Computed values

We ran harmonic transition-state theory on r2SCAN+rVV10//rev-vdW-DF2 on the reaction CHCC* → CH* + C2* on Sc/Si-terminated ScSi(010) (axes c < a < b) (remark: the same calculation in rev-vdW-DF2 missed its lab check on barriers) and found that its log10 of the forward rate constant in s⁻¹ (200 °C) is -1.9, its log10 of the forward rate constant in s⁻¹ (300 °C) is 0.6, its log10 of the forward rate constant in s⁻¹ (400 °C) is 2.4 and its log10 of the backward rate constant in s⁻¹ (300 °C, per site at unit coverages) is 2.2.
We ran B3LYP-D4/C-PCM with no outer waters on aqueous [VO(NO3)(H2O)4]⁺ (distorted octahedral, doublet, ligand bound by 1 O; ligand, in any protonation state: nitrate) and found that its highest harmonic wavenumber is 3834 cm-1.
When the reaction O-AlH2(NEtMe2)* + H2O → O-AlH(OH)(NEtMe2)* + H2 (co-reactant's ligand exchange; following O-H* + AlH3(NEtMe2) → O-AlH2(NEtMe2)* + H2; the grafted Al is bonded to one O and one OH of the surface) on hydroxylated α-Al2O3 substrate, (0001) face, bridging OH site density 15.3 nm⁻² (slab model with a 1.37 nm² lateral cell) is calculated with transition-state theory on RPBE//r2SCAN+rVV10 (remark: r2SCAN+rVV10 missed its lab check on barriers; other bonds change too), the log10 of the rate of crossing the barrier in s⁻¹ (from the gas at 1 Torr, per free site, 100 °C) is -1.6, the log10 of the rate of crossing the barrier in s⁻¹ (from the gas at 1 Torr, per free site, 200 °C) is -0.7, the log10 of the rate of crossing the barrier in s⁻¹ (from the gas at 1 Torr, per free site, 300 °C) is 0.0, the log10 of the rate of crossing the barrier in s⁻¹ (from the gas at 1 Torr, per free site, 400 °C) is 0.5 and the log10 of the rate constant of crossing the barrier in s⁻¹ (from the adsorbed state, 100 °C) is 6.8.
When La,Sc-codoped polar orthorhombic (Pca2_1) ZrO2 with La on 6.25% and Sc on 6.25% of the cation sites and compensating vacancies on 3.12% of the O sites (at zero stress, single quasirandom Zr28La2Sc2O62 supercell without domain walls, tensor axes: 1 long axis, 3 along P (P = 0 in fluorite)) is calculated with DFT-r2SCAN (remark: not checked against measurements; a more distorted form of the stress-free polar phase is lower), the elastic constant C44 is 73 GPa, the elastic constant C55 is 61 GPa and the elastic constant C66 is 91 GPa.
When S-substituted SiGe (F-43m, Si-site dopant fraction 6.25%, dopant concentration 1.5×10²¹ cm⁻³) (ordered alloy, periodic dopants (q = 0, site sym. -43m), undoped r2SCAN cell, w/o SOC) is calculated with HSE06 on r2SCAN geometries (remark: not checked against measurements; another form is close in energy, and other methods may prefer it; its carriers are neither clearly free nor bound; the conduction band edge is ill-defined), the shift on doping of the lowest level into which the conduction band edge splits is -0.447 eV, the spectral weight of the lowest level into which the conduction band edge splits is 49 %, the shift on doping of the second-lowest level into which the conduction band edge splits is 0.161 eV and the spectral weight of the second-lowest level into which the conduction band edge splits is 44 %.
When the etch step *ReBr3 + *Br → ReBr4(g) (the Re is an adatom, and takes Br from the terrace) on Br-covered Re(0001) (3.8 Br atoms per nm² on the terrace) (periodic surface cell, 1.05 nm² in area) is calculated with r2SCAN+rVV10 (remark: not checked against measurements; other bonds change too; the open-shell product is less sure), the overall barrier (largest rise from any state to a later one, desorption included) is 6.74 eV.
When the amorphous phase of In-Ga-Zn-O with 2:3:1 cation stoichiometry (no defects) is calculated with HSE06 on r2SCAN geometries (remark: such values missed their lab check; a learned potential made the glass), the mean size of the quadrupole coupling C_Q of ⁶⁷Zn (highest of 8 quenched samples) is 23.7 MHz, the scatter (1σ) of the mean size of the quadrupole coupling C_Q of ⁶⁷Zn (over 8 quenched samples) is 1.2 MHz, the mean size of the quadrupole coupling C_Q of ⁷¹Ga (mean over 8 quenched samples) is 16.5 MHz, the mean size of the quadrupole coupling C_Q of ⁷¹Ga (lowest of 8 quenched samples) is 14.1 MHz, the mean size of the quadrupole coupling C_Q of ⁷¹Ga (highest of 8 quenched samples) is 18.4 MHz and the scatter (1σ) of the mean size of the quadrupole coupling C_Q of ⁷¹Ga (over 8 quenched samples) is 1.5 MHz.
We ran HSE06 on r2SCAN geometries on an O atom (neighbours Ga at 1.83 Å (which has 4 O), Ga at 1.84 Å (4 O), In at 2.33 Å (4 O); 3.62 Å from the defect) at an O vacancy (charge 0; the missing O was bonded to 1 In, 1 Ga and 1 Zn; nearest metals Zn at 1.5 Å, In at 1.6 Å, Ga at 2.6 Å, Ga at 3.3 Å and In at 3.7 Å) in amorphous InGaZnO4 (cooled at 3 K/ps) (remark: such values missed their lab check; a learned potential made the glass) and found that its quadrupole coupling C_Q of ¹⁷O is 5.51 MHz and its field-gradient asymmetry η is 0.62.
We ran r2SCAN ΔSCF on HSE06+D3(BJ) geometries on an O atom (bonded to 3 Si at 1.76 to 1.80 Å; 4.4 Å from the defect's centre; 5.5 Å into the amorphous SiO2 from the interface) at an O vacancy (charge +2; 1.8 Å into the amorphous SiO2 from the interface) in a stack of non-crystalline SiO2 on top of a single MoS2 monolayer (remark: atoms' shifts narrowly missed their lab check; one small model of the interface; includes a wider rearrangement of the stack) and found that its core-level O 1s binding-energy shift (relative to the same atom without the defect) is 3.26 eV.
We ran DFT-r2SCAN on a nearest-neighbor Cl_O–V_O pair in monoclinic zirconia (P2_1/c) (charge +1, on the O site with 3 Zr at 2.05 to 2.16 Å, atom: O with 4 Zr at 2.06 to 2.31 Å, 4.4 Å from the defect) and found that its Bader charge of O (ground state) is -1.34 e and its change in the Bader charge of O (from the perfect crystal) is 0.02 e.
When near-interfacial V_O in an amorphous ZrO2/Al2O3 bilayer, both layers amorphous (depth in a-Al2O3 = 0.1 Å, relative to interface 1) is calculated with HISS (remark: one site in one model; the glass itself may hold the carrier; the defect moves or rebonds away from this site; the same calculation in HSE06 missed its lab check), the transition level above valence band of amorphous ZrO2 (+1/-1) is 5.60 eV.
When one He atom in amorphous Si44O66 (SiOₓ, x = 1.5) (most stable site in a single supercell, center 3.02 Å from the nearest unperturbed host atom, shortest guest–host distance d(He–O) = 3.03 Å) is calculated with PBE0-D3(BJ) on r2SCAN+rVV10 geometries (remark: not checked against measurements; the glass is a bond-switching model), the solution energy (from the free gas, negative if bound) is -0.05 eV.